Computed values

Formula, Symmetry, Case, Method, Remark, Result
monoclinic HfO2, P21/c, "S–W complex (S_O–W_Hf), charge +2, on the O site with 3 Hf at 2.04 to 2.14 Å, atom: S with 1 W at 2.28 Å, 4 Hf at 2.43 to 3.21 Å and 7 O at 2.60 to 2.92 Å, part of the defect", HSE06 ΔSCF on r2SCAN geometries, "such values missed their lab check, which had only other elements", S 2p core-level shift with respect to S_O in the 0 charge state 1.09 eV
Ir(cod)(a) + O(a) → Ir(cyclo[CH2CH2CHCHCH2CHCHCH])(a) + OH(a) on the Ir(100) facet, -, "cod: 1,5-cyclooctadiene", rev-vdW-DF2, this method puts whole depositions too far uphill, "surface reaction energy ΔE, each adsorbate in its own cell -0.10 eV"
hydroxyl-covered (0001) face of alpha-Al2O3 with 15.3 bridged OH groups/nm², -, "band of the C-C stretch of CH3 bonded to C (mixed with the C-C stretch of CH2 bonded to C and Si; one mode per cell) at the reacting site after the step O-H* + Si(nPr)Cl3 → O-Si(nPr)Cl2* + HCl, 1.4 nm² cell", r2SCAN+rVV10, not checked against measurements; the product may have lower forms, surface-normal component of the infrared intensity per cell 0.5 km/mol
"S-doped GaP (F-43m, 6.25% of P sites substituted, 1.5×10²¹ cm⁻³)", -, "periodic array of neutral dopants, at the undoped r2SCAN lattice, no spin-orbit coupling", DFT (r2SCAN), the same calculation in HSE06 missed its lab check, computed bandgap shift of the undoped host with the same number of added electrons and a uniform compensating background -0.019 eV
amorphous In-Ga-Zn-O (In:Ga:Zn = 3:1:1), -, "O atom (bonded to 3 In and 1 Ga; 3.70 Å from the defect) at interstitial H (charge -1; as H on metal; nearest metals In at 1.8 Å, In at 2.2 Å, In at 2.8 Å, Ga at 3.6 Å and In at 3.6 Å)", LAK on r2SCAN geometries, such values missed their lab check; a learned potential made the glass; the structure isn't a minimum in HSE06; usually not the lowest form at this charge; includes a lasting rearrangement of the glass, ¹⁷O quadrupolar coupling constant C_Q 4.40 MHz
Al(acac)(CH3)2/Rh(100) adsorption complex, -, acac: acetylacetonate, rev-vdW-DF2, this method missed its lab check on binding energies, "ΔG_ads (harmonic approximation, 200 °C, 10 Pa) -0.83 eV; ΔG_ads (harmonic approximation, 300 °C, 10 Pa) -0.49 eV; ΔG_ads (harmonic approximation, 400 °C, 10 Pa) -0.16 eV"
monoclinic ZrO2, P21/c, "Cl–vacancy complex (Cl_O–V_O), charge +1, on the O site with 3 Zr at 2.05 to 2.16 Å", DFT (r2SCAN), -, atoms-in-molecules (AIM) charge of one oxygen atom 3.9 Å from the defect's center -1.31 e; atoms-in-molecules (AIM) charge of one oxygen atom 4.0 Å from the defect's center -1.34 e; atoms-in-molecules (AIM) charge of one oxygen atom 4.2 Å from the defect's center -1.33 e; atoms-in-molecules (AIM) charge of one oxygen atom 4.3 Å from the defect's center -1.31 e; atoms-in-molecules (AIM) charge of one oxygen atom 4.8 Å from the defect's center -1.34 e
"I adatom on the Si-terminated (011) facet of RhSi in the MnP structure type, with lattice parameters b < a < c and 8.8 Cl atoms per nm² preadsorbed", -, 1.58 nm² cell, rev-vdW-DF2, -, nearest-neighbour I_ads–Rh_surf distance 2.67 angstrom
the aqueous cleavage of the Si-H bond of SiF3-H by HF2⁻ with NH4⁺, -, "3 further explicit waters, etchant at 1 mol/L, its parts already together, an alternative to the lowest path found, associative path", DLPNO-CCSD(T)/CBS//B3LYP-D4 plus ωB97M-V/SMD solvation, "this method missed its lab check; rough, as a constrained structure stands in for a saddle", "free energy of activation ΔG_act (25 °C, max. rise from reactants or any prior minimum) 37.1 kJ/mol"
wurtzite AlN, P63mc, "Ca–Zr complex (Ca_Al–Zr_Al), charge -1, spin 1/2, about Cs symmetry, nucleus: N with 2 Al at 1.81 Å, 1 Zr at 2.09 Å and 1 Ca at 2.21 Å, 2.09 Å from the atom with the most spin", r2SCAN on HSE06 geometries, in a test radical the isotropic part was over 25% off the all-electron value, ¹⁴N isotropic hyperfine coupling constant 1.26 MHz; nitrogen-14 anisotropic hyperfine parameter (A∥ − a)/2 1.73 MHz
F2 on the fluorinated rutile TiO2(110) surface carrying 5.2 terminal and 5.2 bridging F atoms per nm², -, "coverage 0.87 per nm², intact", r2SCAN+rVV10, "the surface is metastable, as it has a lower form; at best metastable, as a reacted form is lower in r2SCAN+rVV10", "total Bader charge summed over the adsorbate atoms, net of nuclear charge 0.00 e; ΔE_vac on adsorption -0.02 eV"
Si2Cl6 on Si-terminated tetragonal MoSi2(112) with 8.1 CO nm⁻² preadsorbed, -, 1.24 nm² cell, rev-vdW-DF2, this method missed its lab check on clean surfaces; the surface itself rearranges; the layer rearranges into a lower form than its reference; an adsorbed state may be short-lived; the layer has a lower arrangement that the search missed; may include a further rebuilding of the surface, adsorption energy ΔE_ads (exothermic negative) -0.52 eV; change in adsorption energy relative to the clean surface (positive = weaker binding) 0.06 eV
Si dangling bond with two Ge back bonds and one O back bond near the interface between a HfO2/SiO2 stack and Si0.75Ge0.25(001) strained to the Si lattice constant, -, "0.4 Å into the Si0.75Ge0.25 from interface 4, the lower (001) face of Si0.75Ge0.25 against SiO2, total charge 0, reaction: Si• + HCl → Si-Cl + H", DFT (r2SCAN), one path at one site in one model; not checked against measurements, E(separated products) − E(separated reactants) 0.11 eV
the gas-phase dissociative ionization e⁻ + HfCl3(hmds) → HfCl3⁺ + hmds + 2 e⁻, -, hmds: bis(trimethylsilyl)amido, PBE0-D3(BJ)//ωB97X-D3(BJ), not checked against measurements, minimum energy thermochemically required for the reaction at 0 K 12.69 eV
rutile GeO2, P42/mnm, "Mn on Ge's site, charge 0, spin 3/2, about D2h symmetry, nucleus: Ge with 6 O at 1.87 to 1.91 Å, 3.43 Å from the atom with the most spin, mean of 4 alike", PBEsol on HSE06 geometries, the isotropic part lacks core polarization, a_iso(⁷³Ge) -1.02 MHz; ⁷³Ge axial hyperfine parameter b (defined by A∥ = a + 2b) -0.10 MHz
perovskite SrHfO3 with 2 K for Sr and 1 O vacancy in 8 formula units, -, "lowest arrangement found, stress-free, space group Pm, pseudocubic axes a ≤ b ≤ c", PBEsol on r2SCAN+rVV10 geometries, this method missed its lab check, aa component of the electronic dielectric tensor 4.31; bb component of the electronic dielectric tensor 4.35; high-frequency dielectric constant along c 4.28
amorphous ternary oxide containing gallium and zinc in a mole ratio of 1 to 2, -, "O atom (bonded to 4 Zn at 1.94 to 2.04 Å), defect-free, quenched sample 4", DFT (r2SCAN), such values missed their lab check; a learned potential made the glass, ¹⁷O quadrupolar coupling constant C_Q -1.51 MHz; EFG asymmetry parameter η 0.21
Ge dangling bond (backed by two O and one Ge) with B in place of the Ge near the interface of GeO2 on Ge(001) (model 2), -, 1.2 Å into the amorphous GeO2 from interface 1, TASK, one site in one model; shallow levels aren't counted, stable charge state throughout the Ge band gap 0.00 e
the gas-phase dissociative ionization e⁻ + W(CO)5(SMe2) → W(CO)5⁺ + Me2S + 2 e⁻, -, -, r2SCAN-D4//ωB97X-D3(BJ), not checked against measurements, minimum energy thermochemically required for the reaction at 0 K 10.15 eV
Al2O3 on (0001) Al0.25Ga0.75N, -, O atom (bonded to 3 Al at 1.71 to 1.86 Å; 5.0 Å from the defect's centre; 5.1 Å into the amorphous Al2O3 from the interface at the Ga face (0001) of Al0.25Ga0.75N) at an O vacancy (charge 0; 3.6 Å into the amorphous Al2O3 from the interface at the Ga face (0001) of Al0.25Ga0.75N) in a stack, PBEsol ΔSCF on HSE06 geometries, atoms' shifts narrowly missed their lab check; one small model of the interface; the glass has partly ordered, "O 1s binding energy shift with respect to the same atom without the defect -0.02 eV; initial-state term of ΔEB(O 1s) relative to the same atom in the defect-free model -0.02 eV; O 1s chemical shift due to final-state effects, relative to the same atom in the defect-free system 0.00 eV"
diamond cubic Si, Fd-3m, "Sb–Si complex (Sb_Si–Si_i), net spin 0 μB at charge +1 and 1 μB at charge 0, in a metastable form at charge +1 and 0", HISS, this method missed its lab check, (0/+) defect level above the top of the valence band 1.13 eV; (0/+) defect level below the bottom of the conduction band 0.29 eV
"the aqueous conversion of [Ag(C10H12N2O8)(H2O)]³⁻ (trigonal prismatic, singlet, ligand bound by 2 amine N and 3 carboxyl O) to [Ag(C10H12N2O8)]³⁻ (trigonal prismatic, singlet, ligand bound by 2 amine N and 4 carboxyl O)", -, "balanced by liquid water; ligand, in any protonation state: ethylenediaminetetraacetate", ωB97M-V/SMD//B3LYP-D4 with 12 explicit outer waters and a learned potential's vibrations, not checked against measurements; unsure by about 10 kJ/mol, standard-state Gibbs free energy change (25 °C) 10.0 kJ/mol
Cu, Fm-3m, "solute Ge on the (111) surface, unreconstructed, with the B step (close-packed, with a triangular microfacet), on the vicinal (332) surface with terraces 11.7 Å wide, one Ge per 7.6 Å of step, relative to Ge in place of a top-layer Cu atom in the terrace's middle", RPBE on rescaled PBEsol geometries, not checked against measurements; sensitive to the k-mesh, site energy of the solute embedded in the step edge in place of one copper atom -0.15 eV; site energy for substitution of a top-layer Cu atom at the foot of the step 0.40 eV; site energy as a step-attached adatom (extra Cu atom referenced to the bulk) 0.18 eV; site energy as a terrace adatom (extra Cu atom referenced to the bulk) 0.79 eV
TiCl4 + HBr → TiBrCl3 + HCl (gas-phase protonolysis), -, -, ωB97X-D3(BJ), -, newly formed Ti–Br bond distance in product 1 2.30 angstrom; MBO(Ti–Br) for the new bond in the first product 1.21; Hirshfeld partial charge on the Ti atom of the first product 0.39 e; H–Cl internuclear separation for the new bond in the second-listed product 1.28 angstrom; Mayer bond index for the H-Cl bond formed in the second product 0.99
"aqueous conversion of [La(C6H6O7)(H2O)7]⁺ (capped square antiprismatic, singlet, ligand bound by 2 carboxyl O, protonated at alcohol O and carboxyl O) to [La(C6H6O7)(H2O)6]⁺ (dodecahedral, singlet, ligand bound by 2 carboxyl O, protonated at alcohol O and carboxyl O)", -, "balanced by liquid water; ligand, in any protonation state: citrate", PBE0-D3(BJ)/SMD//B3LYP-D4 with no outer waters, not checked against measurements, standard-state Gibbs free energy change (25 °C) -18.7 kJ/mol
unsupported 6-cation-layer Hf0.5Zr0.5O2 (001) slab cleaved from the monoclinic P21/c phase, -, "Hf and Zr in alternate planes, 2×1 cell, bare, doped with 1 Ca for Hf and 1 O vacancy per 53 Å² cell, dopants in the middle layers", r2SCAN on r2SCAN+rVV10 geometries, not checked against measurements, Ca solution energy with rock-salt CaO as the Ca source and monoclinic HfO2 as the sink 1.114 eV per Ca
1L CuLaP2S6 (CuInP2S6 prototype), -, "relaxed from a polar start, dipole pointing down", DFT (PBEsol), not checked against measurements; another form is lower than the polar one, "a-axis lattice constant 6.219 angstrom; thickness measured from the bottom atomic plane to the top atomic plane 3.35 angstrom; out-of-plane 2D polarisation (positive upwards) -1.18 pC/m; step in the planar-averaged electrostatic potential, upper vacuum minus lower -0.134 V"
α-cristobalite SiO2(101) with 4.9 single silanols per nm², -, "etch step (*O)3Si(CH3) + HF(g) + H2O(g) → (*O)3SiF + CH4(g) + H2O(g) (HF replacing CH3, with H2O as the proton's relay), 1.63 nm² cell", HSE06-D3(BJ)//r2SCAN+rVV10 with a CCSD(T) cluster correction, not checked against measurements; other bonds change too, reaction energy from separated reactants to separated products -1.39 eV; reaction energy from separated reactants to adsorbed products -1.83 eV; E(both gaseous products desorbed) − E(both adsorbed) 0.44 eV
amorphous In-Ga-Zn-O (In:Ga:Zn = 2:3:1), -, "O atom (of a hydroxyl; neighbours Zn at 1.94 Å (which has 5 O), In at 2.05 Å (6 O), In at 2.52 Å (6 O); H at 1.004 Å; 1.0 Å from the defect) at interstitial H (charge -1; as a hydroxyl; nearest metals Ga at 2.3 Å, Zn at 2.5 Å, In at 2.6 Å, Ga at 3.1 Å and In at 3.1 Å)", DFT (r2SCAN), "not checked against measurements; a learned potential made the glass; metals trap two of the electrons, and in HSE06 such forms are almost never as stable as charge +1; includes a lasting rearrangement of the glass; without the cell's charged background, about 0.2 eV higher per unit of positive charge; with the core hole its sign may differ", initial-state ΔBE(O 1s) vs. the O mean in the defect-free film 0.64 eV; defect-induced initial-state shift in the O 1s binding energy of the same atom 0.52 eV
TaN, P-62m, "vacancy-assisted Ga migration, on Ta's site, paired with a vacancy of Ta", PBEsol on r2SCAN geometries, not checked against measurements; may not be converged with the cell's size, "vacancy–solute binding energy, positive for attraction -0.31 eV"
amorphous Ga-Zn oxide (Ga:Zn = 5:1), -, "O atom (bonded to 2 Ga and 1 Zn at 1.81 to 2.03 Å), defect-free, quenched sample 3", DFT (r2SCAN), such values missed their lab check; a learned potential made the glass, ¹⁷O quadrupolar coupling constant C_Q 4.41 MHz; EFG asymmetry parameter η 0.29
O vacancy holding one H in amorphous In-Hf oxide (In:Hf = 5:1), -, mean over sites, HSE06 (relaxed in HSE06), "a learned potential made the glass; not checked against measurements; the RPA puts such levels lower in energy; leaves out sites that trap nothing, so probably too deep for the whole film; some of its traps are shallow in r2SCAN, and may ionise in a larger cell", "(+1/-1) charge transition level below the conduction band minimum, after any downhill hop in each charge state -0.70 eV"